Relaxed structures from a DFT study of these cases:
- cleavage on the (001) plane of BaTiO3 (P4mm); tetragonal perovskite structure
- the (001) surface of BaTiO3 (P4mm); tetragonal perovskite structure

They can include metastable forms, forms that only their symmetry keeps from distorting, and reference structures, such as a clean host or a free molecule. Many lattices were held, and may come from another functional. Learned potentials proposed many of the starting structures, and made any amorphous part.

A slab (4 Ba, 12 O and 4 Ti atoms), relaxed in r2SCAN with the first 5 atoms held:
20
Lattice="3.9714 0 0 0 3.9714 0 0 0 27" pbc="T T F"
Ti 1.986 1.986 12.352
O 1.986 0 12.52
O 0 1.986 12.52
Ba 0 0 14.486
O 1.986 1.986 14.652
O 1.986 1.986 6.442
Ba 0 0 6.471
Ti 1.986 1.986 8.306
O 1.986 0 8.38
O 0 1.986 8.38
Ba 0 0 10.454
O 1.986 1.986 10.476
Ti 1.986 1.986 16.525
O 1.986 0 16.598
O 0 1.986 16.598
Ba 0 0 18.663
O 1.986 1.986 18.661
Ti 1.986 1.986 20.491
O 1.986 0 20.65
O 0 1.986 20.65

A slab (4 Ba, 12 O and 4 Ti atoms), relaxed in r2SCAN with the first 5 atoms held:
20
Lattice="3.9714 0 0 0 3.9714 0 0 0 27.2" pbc="T T F"
Ba 0 0 12.503
O 1.986 1.986 12.669
Ti 1.986 1.986 14.486
O 1.986 0 14.655
O 0 1.986 14.655
O 1.986 0 6.59
O 0 1.986 6.59
Ti 1.986 1.986 6.714
Ba 0 0 8.486
O 1.986 1.986 8.58
O 1.986 0 10.59
O 0 1.986 10.59
Ti 1.986 1.986 10.629
Ba 0 0 16.596
O 1.986 1.986 16.57
O 1.986 0 18.626
O 0 1.986 18.626
Ti 1.986 1.986 18.635
Ba 0 0 20.524
O 1.986 1.986 20.543

A slab (4 Ba, 12 O and 4 Ti atoms), relaxed in r2SCAN with the first 5 atoms held:
20
Lattice="3.9714 0 0 0 3.9714 0 0 0 27.2" pbc="T T F"
Ba 0 0 12.503
O 1.986 1.986 12.669
Ti 1.986 1.986 14.486
O 1.986 0 14.655
O 0 1.986 14.655
O 0.115 1.91 6.551
O 2.063 3.858 6.55
Ti 1.925 2.048 6.682
Ba 3.968 0.004 8.477
O 2.021 1.952 8.567
O 0.067 1.949 10.569
Ti 1.919 2.05 10.612
O 2.024 3.907 10.569
O 1.99 1.987 16.564
Ba 3.966 3.967 16.598
O 1.999 0.012 18.624
O 0.021 1.993 18.624
Ti 1.953 1.961 18.632
O 1.997 1.991 20.542
Ba 3.957 3.959 20.523

A slab (4 Ba, 12 O and 4 Ti atoms), relaxed in r2SCAN with the first 5 atoms held:
20
Lattice="3.9714 0 0 0 3.9714 0 0 0 27" pbc="T T F"
Ti 1.985 1.986 12.352
O 1.985 0.001 12.52
O 3.971 1.986 12.52
Ba 3.971 0.001 14.486
O 1.985 1.986 14.652
O 1.987 1.988 6.443
Ba 3.971 0 6.474
Ti 1.985 1.986 8.308
O 1.986 0.001 8.382
O 0 1.987 8.382
Ba 3.971 0 10.456
O 1.986 1.987 10.476
Ti 1.919 1.92 16.535
O 2.019 0.049 16.607
O 0.048 2.02 16.607
O 2.008 2.009 18.663
Ba 3.961 3.962 18.662
Ti 1.929 1.93 20.507
O 2.053 0.098 20.674
O 0.097 2.055 20.674

A slab (16 Ba, 48 O and 16 Ti atoms), relaxed in r2SCAN with the first 20 atoms held:
80
Lattice="7.9428 0 0 0 7.9428 0 0 0 27" pbc="T T F"
Ti 1.985 1.986 12.352
Ti 5.957 1.986 12.352
Ti 1.985 5.958 12.352
Ti 5.957 5.958 12.352
O 1.985 0 12.52
O 5.957 0 12.52
O 0 1.986 12.52
O 3.971 1.986 12.52
O 1.985 3.972 12.52
O 5.957 3.972 12.52
O 0 5.958 12.52
O 3.971 5.958 12.52
Ba 0 0 14.486
Ba 3.971 0 14.486
Ba 0 3.972 14.486
Ba 3.971 3.972 14.486
O 1.985 1.986 14.652
O 5.957 1.986 14.652
O 1.985 5.958 14.652
O 5.957 5.958 14.652
O 1.987 1.988 6.442
O 5.959 1.988 6.442
O 1.987 5.959 6.442
O 5.959 5.959 6.442
Ba 0 0 6.473
Ba 3.971 0 6.473
Ba 0 3.972 6.473
Ba 3.971 3.972 6.473
Ti 1.985 1.986 8.307
Ti 5.956 1.986 8.307
Ti 1.985 5.957 8.307
Ti 5.956 5.957 8.307
O 1.986 0.002 8.38
O 5.958 0.002 8.38
O 0.001 1.987 8.38
O 3.973 1.987 8.38
O 1.986 3.974 8.38
O 5.958 3.974 8.38
O 0.001 5.959 8.38
O 3.973 5.959 8.38
Ba 0 0.001 10.455
Ba 3.971 0.001 10.455
O 1.986 1.987 10.475
O 5.957 1.987 10.475
Ba 0 3.972 10.455
Ba 3.971 3.972 10.455
O 1.986 5.958 10.475
O 5.957 5.958 10.475
Ti 1.917 1.918 16.536
Ti 5.889 1.918 16.536
Ti 1.917 5.889 16.536
Ti 5.889 5.889 16.536
O 2.019 0.051 16.608
O 5.99 0.051 16.608
O 0.05 2.02 16.608
O 4.021 2.02 16.608
O 2.019 4.022 16.608
O 5.99 4.022 16.608
O 0.05 5.991 16.608
O 4.021 5.991 16.608
O 2.008 2.009 18.666
O 5.98 2.009 18.666
Ba 3.96 3.961 18.664
Ba 7.931 3.961 18.664
O 2.008 5.981 18.666
O 5.98 5.981 18.666
Ba 3.96 7.932 18.664
Ba 7.931 7.932 18.664
Ti 1.929 1.93 20.51
Ti 5.901 1.93 20.51
Ti 1.929 5.902 20.51
Ti 5.901 5.902 20.51
O 2.054 0.098 20.678
O 6.025 0.098 20.678
O 0.097 2.054 20.678
O 4.069 2.054 20.678
O 2.054 4.069 20.678
O 6.025 4.069 20.678
O 0.097 6.026 20.678
O 4.069 6.026 20.678

A slab (8 Ba, 24 O and 8 Ti atoms), relaxed in r2SCAN with the first 10 atoms held:
40
Lattice="3.9714 0 0 0 7.9428 0 0 0 27" pbc="T T F"
Ti 1.986 1.986 12.352
Ti 1.986 5.957 12.352
O 1.986 0 12.52
O 0 1.986 12.52
O 1.986 3.971 12.52
O 0 5.957 12.52
Ba 0 0 14.486
Ba 0 3.971 14.486
O 1.986 1.986 14.652
O 1.986 5.957 14.652
O 1.986 1.988 6.443
O 1.986 5.959 6.443
Ba 0 0.002 6.475
Ba 0 3.974 6.475
Ti 1.987 1.988 8.309
Ti 1.987 5.959 8.309
O 1.986 0.002 8.382
O 0 1.988 8.379
O 1.986 3.973 8.382
O 0 5.959 8.379
Ba 0 0.001 10.456
O 1.986 1.987 10.475
Ba 0 3.972 10.456
O 1.986 5.958 10.475
Ti 1.916 1.918 16.537
Ti 1.916 5.889 16.537
O 2.02 0.05 16.61
O 0.051 2.019 16.606
O 2.02 4.021 16.61
O 0.051 5.99 16.606
O 2.009 2.009 18.665
Ba 3.959 3.96 18.663
O 2.009 5.98 18.665
Ba 3.959 7.931 18.663
Ti 1.929 1.929 20.509
Ti 1.929 5.9 20.509
O 2.052 0.098 20.678
O 0.097 2.053 20.672
O 2.052 4.069 20.678
O 0.097 6.024 20.672

A slab (16 Ba, 48 O and 16 Ti atoms), relaxed in r2SCAN with the first 24 atoms held:
80
Lattice="7.9428 0 0 0 7.9428 0 0 0 29" pbc="T T F"
Ti 1.986 1.986 12.352
Ti 5.957 1.986 12.352
Ti 1.986 5.957 12.352
Ti 5.957 5.957 12.352
O 1.986 0 12.52
O 5.957 0 12.52
O 0 1.986 12.52
O 3.971 1.986 12.52
O 1.986 3.971 12.52
O 5.957 3.971 12.52
O 0 5.957 12.52
O 3.971 5.957 12.52
Ba 0 0 14.486
Ba 3.971 0 14.486
Ba 0 3.971 14.486
Ba 3.971 3.971 14.486
O 1.986 1.986 14.652
O 5.957 1.986 14.652
O 1.986 5.957 14.652
O 5.957 5.957 14.652
Ti 1.986 1.986 16.47
Ti 5.957 1.986 16.47
Ti 1.986 5.957 16.47
Ti 5.957 5.957 16.47
Ba 7.938 3.969 6.343
Ba 3.967 7.939 6.343
O 1.906 1.904 6.358
O 6.036 1.905 6.361
O 1.906 6.034 6.359
O 6.035 6.034 6.363
Ba 7.939 7.94 6.432
Ti 2.019 2.022 8.121
Ti 5.91 2.022 8.124
Ti 2.019 5.913 8.123
Ti 5.91 5.913 8.126
O 1.994 0.001 8.349
O 0.006 1.99 8.35
O 5.956 0.001 8.352
O 3.975 1.933 8.357
O 1.937 3.971 8.357
O 6.012 3.971 8.358
O 0.006 5.952 8.351
O 3.975 6.009 8.358
Ba 0 -0.001 10.308
Ba 3.971 -0.001 10.337
Ba 0 3.971 10.337
Ba 3.97 3.97 10.298
O 1.993 1.992 10.559
O 5.951 1.992 10.558
O 1.993 5.95 10.559
O 5.951 5.95 10.558
O 2.002 0.009 16.688
O 5.972 0.016 16.688
O 0.021 1.997 16.688
O 3.994 1.996 16.685
O 2 3.979 16.684
O 5.974 3.989 16.685
O 0.014 5.968 16.688
O 3.984 5.969 16.684
Ba 0.011 0.008 18.598
Ba 3.982 3.979 18.639
Ba 3.982 0.007 18.651
Ba 0.011 3.979 18.651
O 2.035 2.007 18.829
O 5.956 2.031 18.829
O 2.01 5.929 18.829
O 5.932 5.953 18.829
Ti 1.999 1.85 20.602
Ti 6.112 1.996 20.602
Ti 1.854 5.964 20.602
Ti 5.968 6.109 20.602
O 5.976 0.019 20.766
O 0.022 1.988 20.766
O 0.002 5.973 20.766
O 1.991 7.941 20.766
O 3.874 2.022 21.007
O 5.941 3.871 21.007
O 2.025 4.09 21.007
O 4.093 5.939 21.007
Ba 3.983 3.98 22.522
